Calculated properties

## monoclinic Sn₄As₆P (Cc)
r2SCAN+rVV10 results
shortest As–P bond length: 2.29 Å
shortest Sn–As bond length: 2.66 Å

## NaSr2BiO (P4/mmm)
r2SCAN+rVV10 results
shortest Na–O bond length: 2.41 Å
shortest Sr–O bond length: 2.54 Å
shortest Sr–Bi bond length: 3.50 Å